Calculated properties

TaGaOCl4 in C2 by rVV10 => calculated E_g^dir 2.403 eV
Y₃Zn₂Si₄ in C2/m, No. 12, (010) face, 8.1 Å slab by PBEsol => work function 4.1 eV
HfZrCSb in P6₃mc, No. 186, neutral Sb-on-Hf antisite (SbHf), 32-atom host supercell, chemical potentials taken from the elemental phases by PET-OMAD-S (machine-learned potential) => E_form 4.7 eV
Ba₄PtPdBr₂ in P2/m, No. 10, neutral Br self-interstitial (Brᵢ), 32-atom host supercell, chemical potentials taken from the elemental phases by HSE06 (remark: doubtful: it includes the strain energy of another functional's geometry) => E_form -2.2 eV
LaTe₂S in Cmcm, No. 63, 2D sheet, 2 layers thick by r2SCAN+D3(BJ) (remark: doubtful) => work function 4.9 eV
AuAg₄ in R3̄m, No. 166, (101̄1) face, 4.9 Å slab by HSE12s (remark: doubtful: it includes the strain energy of another functional's geometry) => γ_surf 0.9 J/m2
Co₃Ni₂Cu₃ in R3m, No. 160 by N12 => electronic density of states near the Fermi level (within about 0.4 eV) 0.997 states/eV per atom, near-E_F spin polarization -46.23 %, highest spin magnetic moment among all atomic sites 1.567 μB
Ni3Cu2Ga in Cmmm, (100) surface, 11.0 Å film by BEEF-vdW => calculated E_gap 0.0 eV